First-principles data

formula	space group	functional	remark	enthalpy of formation [eV per atom]
ZrSi₂Ge₃	P3m1, #156	DFT-r2SCAN	-	0.17
Ir₃Ga₂Al	P4/mmm, #123	BEEF-vdW	-	-0.57
Mg₂AgGaTe₄	I-42m, #121	r2SCAN+SOC	-	-0.68
BiSb₃S₄Te₂	Pm, #6	r2SCAN+D3(BJ)	-	-0.24
AgSn	P21/m	DFT-PBEsol	-	-0.01
Pb₃SnS₄	R-3m, #166	DFT-PBEsol	-	-0.54
Pt₄Pb	I4/m, #87	PET-MAD-S 1.6 (machine-learned potential)	-	-0.04
Nb₃C	Cmcm, #63	optB86b-vdW	doubtful: it includes the strain energy of another functional's geometry	-0.17
Y₂CuSn	P4/mmm, #123	revTPSS	doubtful: it includes the strain energy of another functional's geometry	-0.46
AgSbAs₂	I-42d, #122	DFT-HSE06	-	0.12
Sr₂OBr₂	Ibam, #72	DFT (LDA)	doubtful: it includes the strain energy of another functional's geometry	-2.74
SrAgZn	Imm2, #44	DFT-PBEsol	-	-0.25
TaVPd10	C2/m	PET-OMat-S (machine-learned potential)	-	-0.33
Ti₂Ta₂SeS	Imma, #74	r2SCAN+D3(BJ)	-	-0.98
Cu₂CdHfSe₂Te₂	Fmm2, #42	AM05	doubtful: it includes the strain energy of another functional's geometry	-0.37
In4Al2NSb3As2	Pm	PBEsol+D3(BJ)	doubtful: it includes the strain energy of another functional's geometry	0.02
BeZnPb₂SbPAs₂	P1, #1	DFT-HSE06	-	-0.04
YLuInO₂	I4mm, #107	DFT-PBEsol	-	-2.48
Lu₅In	P4/mmm, #123	DFT-HSE06	-	-0.15
AlB₃P₂As₂	Cmm2, #35	PET-OMat-S (machine-learned potential)	-	-0.06
Mg₃NSb	Pm-3m, #221	DFT-PBEsol	-	-0.69
HgIn₂Te₃Se	Cm, #8	mBEEF	-	-0.41
CaB₂ZrO₆	R-3c, #167	SCAN+rVV10	-	-3.26
Mo₂SnP	Pmn2₁, #31	PET-MAD-S 1.6 (machine-learned potential)	-	-0.15